According to HSE06, K6Po2O (P-3m1) has a calculated least direct gap of 2.10 eV, a calculated band gap with spin-orbit coupling of 1.56 eV and a calculated least direct gap with spin-orbit coupling of 1.56 eV. According to r²SCAN+U, usovite-type Ba2CaCuV2F14 has a nearest neighbours (Cu–F) of 1.89 Å, a nearest neighbours (V–F) of 1.89 Å, a nearest neighbours (Ca–F) of 2.27 Å and a nearest neighbours (Ba–F) of 2.67 Å. According to r²SCAN + spin-orbit coupling, C22H12F8N6NiO2 (P-1) has a valence spin splitting of 0.00 meV, a valence spin splitting coefficient α of 0.00 eV Å, a conduction spin splitting of 0.00 meV and a conduction spin splitting coefficient α of 0.00 eV Å. At the r²SCAN+rVV10 level, PdGe3Te4 (Imm2) shows a unscreened plasma energy of free electrons of 4.37 eV, a least unscreened plasma energy over polarisations of 3.64 eV, a lowest plasmon of 17.32 eV, a plasmonic quality −ε1/ε2 at 633 nm of 0.64, a sunlight absorbed by an opaque piece of 27 % and a daylight through a 10 nm film of 13 %. At the r²SCAN level, Y2IrGa8 (P4/mmm) shows a calculated band gap with spin-orbit coupling of 0.00 eV. At the r²SCAN+rVV10 level, Ba2RhAs (Amm2) shows a plasma frequency of 1.43 eV, a rms Fermi velocity of 3.83 ×10⁵ m/s, a resistivity times mean free path of 101 ×10⁻¹⁶ Ω m², a lowest plasma frequency of 0.86 eV, a highest plasma frequency of 2.12 eV and a resistivity times mean free path along best axis of 52.7 ×10⁻¹⁶ Ω m². According to r²SCAN+rVV10, rubidium promethium thulium selenide (Rb3Pm2TmSe6) (C2/m) has an energy of formation of -2.02 eV per atom. At the r²SCAN+rVV10 level, CaAsI (P21/m) shows a states at the Fermi level of 0.065 per eV per atom.